When the (311) face of K₂SnTe₃ (space group Cmce) is calculated with r2SCAN, the surface energy is 0.25 J/m². We ran r2SCAN on the (103) surface of RhB (space group I41md) and found that its surface energy is 1.84 J/m². We ran r2SCAN on the (100) surface of TaNb7Mn16Sn8 (space group Pmm2) and found that its surface energy is 1.41 J/m². We ran r²SCAN+rVV10 on the (001) face of GaGe₂Sb (space group I-42d) and found that its surface energy is 0.82 J/m². When the (10-14) face of corundum-type In₂O₃ (space group R-3c) is calculated with r2SCAN, the surface energy is 1.51 J/m². We ran r2SCAN on the (001) face of MnPd₂ (space group P4/mmm) and found that its surface energy is 1.63 J/m². When the (20-21) face of MoReOs₆ (space group P-6m2) is calculated with r2SCAN, the surface energy is 3.63 J/m². We ran r²SCAN+rVV10 on the (10-10) surface of NbFe2 (space group P6222) and found that its surface energy is 2.60 J/m².